Calculated properties

With DFT (PBEsol), we obtain for a (100)-oriented SnGe2 surface in I-4m2 (H-passivated thin film, t = 6.3 Å) an electron affinity of 3.8 eV.
With HSEsol, we obtain for a (110)-oriented Rb2VF2Cl4 surface in C2/m (22.4 Å slab) an electron affinity of 4.5 eV.
Calculations on a (001)-oriented UCrO4 surface in P21/c (8.0 Å slab) with r2SCAN meta-GGA (remark: doubtful) yield an electron affinity of 3.2 eV.
With DFT (PBEsol), we obtain for a (010)-oriented Cu2HgGeSSe3 surface in Cm (8.0 Å slab) an electron affinity of 4.4 eV.
Calculations on a (11-20)-oriented HgGe2S2 surface in R-3m (5.4 Å slab) with SCAN+rVV10 yield an electron affinity of 4.3 eV.
Calculations on a (101)-oriented Cs2TeI4 surface in I4/mmm (12.9 Å slab) with HISS yield an electron affinity of 3.0 eV.
Calculations on the (11-20) surface of CdHgS2 in R3m (6.2 Å film) with HSE06@PBE yield an electron affinity of 4.2 eV.
With HSEsol, we obtain for a (001)-oriented CdZrF6 surface in Fm-3m (8.4 Å slab) an electron affinity of 3.8 eV.
Calculations on a 2D form of Bi2Sb2Ga2Te9 in C2/m (1L) with rVV10 yield an electron affinity of 4.9 eV.
Calculations on the Ge_Si defect in a sheet of ScSiSe3 (1/8 substitution) with r2SCAN+D3(BJ) yield an electron affinity of 4.9 eV.
With r2SCAN meta-GGA, we obtain for a sheet of Ga2Se3 in C2/m (2 layers) an electron affinity of 3.9 eV.
With r2SCAN meta-GGA, we obtain for a (001)-oriented LiBa2AlS4 surface in P21/m (15.6 Å slab) an electron affinity of 1.4 eV.
With r2SCAN+rVV10, we obtain for the (110) surface of PbHfO3 in C2/m (7.5 Å film) an electron affinity of 2.2 eV.
Calculations on a (110)-oriented K2NaIrH6 surface in Fm-3m (11.3 Å slab) with DFT (PBEsol) yield an electron affinity of 2.1 eV.
With DFT (PBEsol), we obtain for a (010)-oriented Ag2SnSe2Te surface in Cmc21 (3.8 Å slab) an electron affinity of 4.3 eV.
Calculations on the (110) surface of YTaN2O in Pmc21 (9.4 Å film) with TASK yield an electron affinity of 2.3 eV.
With HSE06 hybrid DFT, we obtain for the (100) surface of Cs4RhO4 in I4/m (17.2 Å film) (remark: not the ground state) an electron affinity of 1.0 eV.
With HSE06 hybrid DFT, we obtain for a (001)-oriented CuTa2O6 surface in P-1 (11.9 Å slab) (remark: not the ground state) an electron affinity of 2.7 eV.
With WC, we obtain for the (010) surface of BaCuBiTe3 in P21/m (13.2 Å film) an electron affinity of 3.3 eV.
Calculations on a (100)-oriented Mg2Cd3S3Se2 surface in Imm2 (6.2 Å slab) with AM05 yield an electron affinity of 3.6 eV.
Calculations on a (100)-oriented In4GaN5 surface in Imm2 (6.9 Å slab) with rev-vdW-DF2 yield an electron affinity of 4.8 eV.
Calculations on a (11-20)-oriented BeZn2Se2Te surface in P3m1 (9.9 Å slab) with r2SCAN meta-GGA yield an electron affinity of 3.4 eV.
Calculations on a (110)-oriented Cs2Ni3S4 surface in Fmmm (10.1 Å slab) with r2SCAN meta-GGA yield an electron affinity of 3.5 eV.
Calculations on a (010)-oriented InGa2Al2P5 surface in Cm (7.8 Å slab) with HSE06 hybrid DFT yield an electron affinity of 3.9 eV.